DFT results

| Crystal | Symmetry | Case | Method | Remark | Result | observed |
|---|---|---|---|---|---|---|
| brannerite-type V<sub>2</sub>ZnO<sub>6</sub> | - | Mo at the vanadium position (Mo<sub>V</sub>) | r²SCAN with HSE06 band edges | further charges may be stable | (1+/0) defect level above the top of the valence band 3.19 eV; donor ionization energy (1+/0) 0.63 eV | - |
| ordered Mg<sub>0.2</sub>Hg<sub>0.4</sub>Cd<sub>0.4</sub>Te | I-4m2 | Te vacancy (V<sub>Te</sub>), Wyckoff 2c, x = 0, y = 0.5, z = 0.25, in the chemical potential limit that most favors the defect | r²SCAN+rVV10 with HSE06 band edges | - | formation energy (E<sub>F</sub> = E<sub>g</sub>/2) 1.27 eV | - |
| (10-11) TaPbS<sub>2</sub> surface | P6<sub>3</sub>/mmc | half a layer of S termination above Pb | r²SCAN | - | work function Φ 4.78 eV | - |
| 15R-ZnS | R3m | Cu at the Zn position (Cu<sub>Zn</sub>), Wyckoff position 3a (0, 0, 0) | HSE06 | - | acceptor ionization energy (0/1−) 1.08 eV; (0/1−) defect level below the bottom of the conduction band 2.34 eV | ZnS (phase not stated): defect level above the valence band 1.2 eV (for Cu, acceptor, approximate), defect level above the valence band 1.3 eV (for Cu, acceptor, approximate) |
| (10-12) ordered CdTe<sub>0.5</sub>Se<sub>0.5</sub> surface | P3m1 | half a layer of Se termination above Cd, from the bulk band edges | HSE06 | - | conduction band minimum below the vacuum level 5.39 eV | - |
| (1 1 0) SnAg<sub>8</sub>Se<sub>6</sub> surface | Pmn2<sub>1</sub> | Se termination above Ag, Ag and Ag | r²SCAN | - | vertical relaxation of surface selenium (negative towards the centre of the slab) -0.13 Å | - |
| (1 0 1) Sn<sub>3</sub>Rh<sub>4</sub>YSr<sub>2</sub> surface | P-4m2 | Sr termination above RhSn | r²SCAN | - | work function Φ 3.13 eV | - |
| M'-type TaYO<sub>4</sub> | - | Cl at the O position (Cl<sub>O</sub>), 4g site at (0.25, 0.08, 0.6) | r²SCAN with HSE06 band edges | - | (1+/0) defect level above the top of the valence band 4.77 eV; donor ionization energy (1+/0) 0.90 eV; acceptor ionization energy (0/1−) 4.92 eV; (0/1−) defect level below the bottom of the conduction band 0.76 eV | - |
| (10-11) ScTe surface | P6<sub>3</sub>/mmc | half a layer of Te termination above Te and Sc | r²SCAN | - | vertical relaxation of surface tellurium (negative towards the centre of the slab) 0.08 Å | - |
| Ba2TiO4 | P21/c | interstitial O | r²SCAN with HSE06 band edges | further charges may be stable | (2+/1+) defect level above the top of the valence band 0.20 eV; (2+/1+) defect level below the bottom of the conduction band 5.54 eV; (1+/0) defect level above the top of the valence band 0.80 eV; donor ionization energy (1+/0) 4.93 eV; (0/2−) defect level above the top of the valence band 2.49 eV; (0/2−) defect level below the bottom of the conduction band 3.25 eV | - |
| BaGd2O4 | Fd-3m | - | r²SCAN | - | energy above hull (E<sub>hull</sub>) 28 meV per atom; crystal binding energy relative to isolated atoms 6.51 eV per atom; ρ<sub>calc</sub> 6.67 g/cm3 | - |
| (0001) In<sub>3</sub>Sr surface | P6<sub>3</sub>/mmc | In3Sr termination above In3Sr | r²SCAN | - | directionally averaged tensile surface stress 0.3 N/m | - |
| cubic ZrOS | - | Fe at the Zr position (Fe<sub>Zr</sub>) | r²SCAN with HSE06 band edges | - | number of singly occupied orbitals in the +3 charge state 3; number of singly occupied orbitals in the +2 charge state 4; number of singly occupied orbitals in the 0 charge state 4; number of singly occupied orbitals in the -1 charge state 5; number of singly occupied orbitals in the -2 charge state 4 | - |
| (10-11) TaCr<sub>3</sub>Cu<sub>2</sub>S<sub>8</sub> surface | R-3m | Cr termination above Cu and, on the other side, Cu termination above 4 S | r²SCAN | - | avg. surface energy γ<sub>s</sub> 0.90 J m-2; mean tensile surface stress τ (in-plane average) -0.7 N/m | - |
| In<sub>3</sub>AgP<sub>2</sub>Te<sub>2</sub> | P-4m2 | Te vacancy (V<sub>Te</sub>), under the most favorable growth conditions for the defect | r²SCAN+rVV10 with HSE06 band edges | - | formation energy (E<sub>F</sub> = E<sub>g</sub>/2) 1.18 eV | - |
| (0001) InCu<sub>4</sub>Mn surface | P6<sub>3</sub>mc | Mn termination above Cu | r²SCAN | - | work function Φ 4.14 eV | - |
| YAlF6 | Fm-3m | interstitial H | DD-RSH-CAM | - | (1+/1−) defect level above the top of the valence band 9.99 eV; (1+/1−) defect level below the bottom of the conduction band 4.48 eV | - |
| beta-PtO<sub>2</sub> | Pnnm | Li interstitial (Li<sub>i</sub>), chemical potentials set by the host's decomposition products | r²SCAN with HSE06 band edges | further charges may be stable | formation energy (charge +1, Fermi level at VBM) 0.27 eV | - |
| (10-10) Y<sub>5</sub>Ge<sub>3</sub>C surface | P6<sub>3</sub>/mcm | Ge termination above Y | r²SCAN | - | work function Φ 4.76 eV | - |
| h-BN | P6<sub>3</sub>/mmc | Ru at the B position (Ru<sub>B</sub>), under the most favorable growth conditions for the defect | r²SCAN+rVV10 with HSE06 band edges | - | formation energy (E<sub>F</sub> = E<sub>g</sub>/2) 5.96 eV | - |
| tetragonal scheelite VBiO<sub>4</sub> | - | F at the O position (F<sub>O</sub>) | HSE06 | - | (1+/0) defect level above the top of the valence band 1.81 eV; donor ionization energy (1+/0) 1.48 eV | - |
| ScBiS<sub>3</sub> | P2<sub>1</sub>/m | S-on-Bi antisite (S<sub>Bi</sub>), under the most favorable growth conditions for the defect | r²SCAN+rVV10 with HSE06 band edges | - | formation energy (E<sub>F</sub> = E<sub>g</sub>/2) 0.86 eV | - |
| HfO2 | Pca21 | F on O's site next to Zr on Hf's site | r²SCAN | - | energy of the lowest-lying structure found with net charge +1 and pair distance 4.8 Å, referenced to the closest pair -0.01 eV; energy of the lowest-lying structure found with net charge +1 and pair distance 4.94 Å, referenced to the closest pair 0.00 eV | - |
| Ga<sub>3</sub>ZnON<sub>3</sub> | P1 | N vacancy (V<sub>N</sub>), Wyckoff position 1a (0.15, 0.33, 0.44) | r²SCAN with HSE06 band edges | further charges may be stable | number of singly occupied orbitals in the +3 charge state 0.00; number of singly occupied orbitals in the +1 charge state 0.00; number of singly occupied orbitals in the 0 charge state 1 | - |
| Ta<sub>5</sub>N<sub>6</sub> | P6<sub>3</sub>/mcm | vacancy-mediated N self-diffusion, path: the easiest | r²SCAN on a learned potential's paths | - | migration barrier E<sub>m</sub> 4.09 eV | - |
| (0 1 0) Sb<sub>2</sub>F<sub>7</sub> surface | P2<sub>1</sub>/m | F termination above Sb, from the bulk band edges | HSE06 | - | VBM depth below vacuum 8.64 eV | - |
| V<sub>2</sub>O<sub>5</sub> | Pnma | Mo at the vanadium position (Mo<sub>V</sub>), on the 4c site with fractional coordinates (0.37, 0.25, 0.02) | HSE06 | - | (1+/0) defect level above the top of the valence band 2.68 eV; donor ionization energy (1+/0) 0.88 eV | - |
| 2H-ScCuO<sub>2</sub> | - | Cu self-interstitial (Cu<sub>i</sub>), under the most favorable growth conditions for the defect | r²SCAN with HSE06 band edges | further charges may be stable | formation energy (E<sub>F</sub> = E<sub>g</sub>/2) 2.29 eV | - |
| (0 0 1) Al<sub>4</sub>InAgSe<sub>8</sub> surface | C2 | AlSe termination above Se, from the bulk band edges | r²SCAN+rVV10 | - | conduction band minimum below the vacuum level 4.44 eV | - |
| (1 1 0) GaIr<sub>5</sub>Mg<sub>2</sub>B<sub>2</sub> surface | P4/mbm | half a layer of Ga termination above MgIr<sub>2</sub> | r²SCAN | - | vertical relaxation of surface gallium (negative towards the centre of the slab) -0.14 Å | - |
| HfZrO4 | Pc | Sc on Hf's site next to Ti on Hf's site, an ordered alloy | r²SCAN | the host may rearrange around Sc_Hf–Ti_Hf(+1) | E<sub>bind</sub> (positive means attraction) for Sc<sub>Hf</sub><sup>0</sup> + Ti<sub>Hf</sub><sup>1+</sup> ⇌ (Sc<sub>Hf</sub>–Ti<sub>Hf</sub>)<sup>1+</sup> 0.05 eV | - |
| (1 0 0) SiSe<sub>2</sub> surface | P2<sub>1</sub>/c | 2 Se termination above Si, from the bulk band edges | r²SCAN+rVV10 | - | conduction band minimum below the vacuum level 3.44 eV | - |